Calculated properties

| compound | symmetry | system | functional | remark | result |
|---|---|---|---|---|---|
| non-crystalline In–Ga–Zn oxide with [In]:[Ga]:[Zn] = 1:3:6 | - | Ga atom (with a share of the trapped electrons; neighbours O at 1.84, 1.85 and 1.86 Å; nearest metal Ga at 2.43 Å; 1.61 Å from the defect) at an O vacancy (charge 0; the missing O was bonded to 2 Ga and 1 Zn; nearest metals Ga at 1.5 Å, Ga at 1.6 Å, Zn at 2.4 Å, Ga at 3.3 Å and Zn at 3.5 Å) | DFT (r2SCAN) | a learned potential made the glass | sphere-projected s population difference for the same atom (defective minus defect-free) 0.07 |
| hydroxylated (101) face of α-cristobalite SiO2 with 4.9 OH nm⁻² present as single silanols | - | band of the Si-O stretch of OH bonded to Hf and Si (one mode per cell) at the reacting site after the step Hf-O-H* + AlMe3 → Hf-O-AlMe2* + CH4 (earlier: HfCl4 binds at O-H and loses Cl as HCl, then H2O replaces the grafted group's Cl with OH, releasing HCl (three times)), lateral cell size 1.6 nm² | r2SCAN+rVV10 | the product may have lower forms | bond length averaged over the stretching bonds 1.685 Å; Cartesian interatomic force constant along the bond 17.7 eV/Å² |
| [TiO(C6H5O)(OH)3]²⁻ anion in water | - | distorted square pyramidal, singlet, ligand bound by 1 phenolic O; ligand, in any protonation state: phenolate | B3LYP-D4/C-PCM with no outer waters | - | largest harmonic wavenumber 3812 cm⁻¹ |
| Ir(111) (clean surface) | - | Br atom (bonded to Si, and to Ir of the surface; one of 3 alike) of intact adsorbed SiBr4, surface coverage 0.98 nm⁻² | PBEsol ΔSCF on r2SCAN+rVV10 geometries | not checked against measurements; at best metastable, as a reacted form is lower | Br 3d5/2 binding energy shift relative to Br bonded to Si in gas-phase SiBr4 (work function of the adsorbate-free surface added) -2.10 eV |
| cubic Y2O3 | - | Zr dopant on an Y site adjacent to the O self-interstitial (Zr_Y–O_i), charge 0, spin 1/2, on the Y site with 6 O at a mean 2.28 Å, about C1 symmetry, nucleus: Y with 6 O at 2.25 to 2.30 Å, 4.15 Å from the atom with the most spin | PBEsol on HSE06 geometries | this charge is never the stable one | local spin population from Voronoi analysis 0.006 electrons |
| pristine In0.5Ga0.5As(110) | - | etch step NF3(g) → F (on 1 In) + NF2 (on 1 As) (NF3 breaking its N-F bond), periodic slab with a lateral area of 1.46 nm² | r2SCAN+rVV10 | not checked against measurements; the alloy is an ordered stand-in | E(TS) − E(adsorbed reactants) 0.07 eV; energy of the transition state with respect to the infinitely separated reactants -0.16 eV; ΔE‡_rev 1.68 eV; largest energy rise from any state to a later one on the reaction profile (overall barrier) 0.07 eV |
| Co | P63/mmc, no. 194 | freestanding 0.79-nm-thick (0001)-oriented thin film, slab of 4 atomic layers, ordered F adlayer (9.6 atoms/nm²) on the top surface | DFT (PBEsol) | a lower magnetic state may have been missed | Fermi-level DOS normalized per conductor atom 0.946 states/(eV atom) |
| thermal ALD of TiSi on Si-terminated TiSi(210) (axes b < c < a) from Ti(CH3)2Cp2, then SiH4, then H2 | - | doses: 10 Pa for 2 s then 100 Pa for 10 s then 100 Pa for 10 s, with 5 s purges | a mean-field microkinetic model on r2SCAN+rVV10//rev-vdW-DF2 (worse than guessing on published processes) | this model missed its lab check; growth from the precursor alone may be false; the model has no sink for the precursor's carbon, so any that stays limits growth; no growth of TiSi, with solid SiC favoured; that may be false, as this functional puts deposition too far uphill | net per-cycle Si growth at 100 °C 0.00 atoms/nm²; net per-cycle Ti growth at 100 °C 0.00 atoms/nm²; net per-cycle Si growth at 200 °C 0.00 atoms/nm²; net per-cycle Ti growth at 200 °C 0.00 atoms/nm²; net per-cycle Si growth at 300 °C 0.11 atoms/nm²; net per-cycle Ti growth at 300 °C 0.055 atoms/nm² |